Computed values

| Formula | Symmetry | Theory | Result |
|---|---|---|---|
| Ta2ZrTiSi2 | C2/m | HSE06 | density of electronic states g(E) within roughly 0.4 eV on either side of the Fermi level 0.465 states/eV per atom; mixing energy relative to TaTiSi and TaZrSi in the I4/mmm structure 6.453 meV per atom |
| LaAg2GeSi | I4mm | PBEsol | V/N 19.6 Å³ per atom |